Computed values

L12 Au3Pd [Pm-3m, No. 221]
functional: MACE-MPA-0 (a learned potential that was trained on PBE), at its own relaxed structure and not DFT's
volume: 17.3 Å³ per atom

zinc-blende InSb [F-43m, No. 216]
functional: hybrid DFT (HSE06)
energy of formation: -0.23 eV per atom
expt.: formation enthalpy -0.158 eV/atom (cubic, 298 K)

skutterudite Ru4PrP12
functional: LAK
volume: 15.8 Å³ per atom

cesium cadmium tin selenide Cs2CdSn3Se8 [P2_12_12_1, No. 19]
functional: vdW-DF3-opt2
calculated band gap: 0.90 eV
expt.: band gap 2.16 eV (orthorhombic)

rock-salt YS [Fm-3m, No. 225]
functional: DFT (LDA)
lattice constant a: 5.417 Å
expt.: a = 5.493 Å (NaCl type, 298 K)

potassium yttrium fluoride K3YF6 [P2_1/c, No. 14]
functional: PBE0
highest phonon at Γ with LO-TO splitting: 464 cm⁻¹

cubic diamond (C)
functional: RPBE
isotropic shear modulus: 507 GPa
isotropic Young's modulus: 1084 GPa
isotropic Poisson's ratio: 0.0689
elastic constant C11: 1027 GPa
elastic constant C12: 115 GPa
elastic constant C13: 115 GPa
expt.: shear modulus 535 GPa (diamond), Young's modulus 1141 GPa (diamond, natural diamond), Poisson's ratio 0.069 (diamond, CVD diamond), C11 1076.4 GPa (cubic, 298 K), C12 125 GPa (diamond, single crystal, 298 K, adiabatic)

Heusler Ni2VSn [Fm-3m]
functional: DFT (PBE)
remark: in its own antiferromagnetic order
net moment: 0.00 μB per atom